DFT results

At the PET-MAD-S 1.6 (machine-learned potential) level, B substituting for C (site 3 of 3) in Hf3Zr2C3N2 in Cm (1 in 9) shows a ΔE_sub of 1.17 eV.

According to LDA, the Cd_In defect (next to 4 Ga and 8 In) in In₆GaBi in P4/mmm (1 in 24) (remark: doubtful: it includes the strain energy of another functional's geometry) has a ΔE_sub of 0.00 eV.

At the TM level, the Ru_Ga defect in rock-salt gallium mononitride in Fm-3m (1 in 16) (remark: doubtful: it includes the strain energy of another functional's geometry) shows a ΔE_sub of 2.27 eV.

According to GGA-PBEsol, the As_W defect in δ-tungsten mononitride in P-6m2 (1 in 18) has a ΔE_sub of 2.00 eV.

At the WC level, In substituting for Ge in ZnGeO3 in Pnma (1 in 8) (remark: doubtful: it includes the strain energy of another functional's geometry) shows a ΔE_sub of 2.26 eV.

At the HSE level, the Zn_Ga defect (3-fold site) in Ba₂Sr₃InGa₅ in P-6m2 (1 in 20) (remark: doubtful: it includes the strain energy of another functional's geometry) shows a ΔE_sub of 0.43 eV.

At the SOGGA11 level, the Fe_Ni defect in Pd₆NiCu in P4/mmm (1 in 4) (remark: doubtful: it includes the strain energy of another functional's geometry) shows a ΔE_sub of -0.64 eV.

According to LDA, the Cu_Zn defect (8-fold site) in Ca₅Zn₃ in Fmmm (1 in 12) (remark: doubtful: it includes the strain energy of another functional's geometry) has a ΔE_sub of 0.46 eV.

According to PET-OMat-S (machine-learned potential), the Te_Br defect (site 2 of 3) in La₄AuBr₅ in C2/m (1 in 15) has a ΔE_sub of 0.76 eV.

At the r²SCAN level, Li substituting for Ga in MnGaGe in P4/nmm (1 in 8) shows a ΔE_sub of -0.30 eV.

At the r²SCAN level, V substituting for Cd (site 3 of 4) in Cd4Hg3Te7 in C2 (1 in 8) shows a ΔE_sub of 0.85 eV.

According to r²SCAN, the Pd_Mo defect (site 2 of 2) in β-magnesium molybdate in C2/m (1 in 4) has a ΔE_sub of 11.52 eV.

At the HSE level, the Cd_Ir defect in rutile iridium(IV) oxide (1 in 8) shows a ΔE_sub of 1.72 eV.

According to HSE, Fe substituting for Pd in PdAl2 in Fm-3m (1 in 16) (remark: doubtful) has a ΔE_sub of 3.60 eV.

At the MS-PBEl level, the Ag_Pt defect in Ru₂PtCuAl₂ in P4/mmm (1 in 4) shows a ΔE_sub of 1.66 eV.

According to WC, the Cu_Ni defect in L12 Ni₃Sn in Pm-3m (1 in 24) (remark: doubtful: it includes the strain energy of another functional's geometry) has a ΔE_sub of 0.14 eV.